First-principles data

* the reaction HCOOH* → COOH* + H* on Ru(10-15) precovered with 1.2 chd per nm², 1.69 nm² cell, chd: 1,3-cyclohexadiene: rev-vdW-DF2 (remark: not checked against measurements) reaction energy (each species adsorbed separately) -0.65 eV
* decomposition of adsorbed Co(CH2CHCH2)(CO)3 to adsorbed Co(CO)3 and adsorbed CH2CHCH2 on Co/Si-terminated CoSi2(110): r2SCAN+rVV10//rev-vdW-DF2 (remark: this method puts whole depositions too far uphill; an adsorbed state has a lower form, perhaps behind a barrier) reaction energy (each species adsorbed separately) -3.02 eV